Calculated properties

| crystal | symmetry | method | bulk modulus [GPa] |
|---|---|---|---|
| LiSb3O8 | P2_1/c, monoclinic | DFT (r2SCAN) | 140 |
| Nb5Se8 | C2/m, monoclinic | r2SCAN+rVV10 | 62 |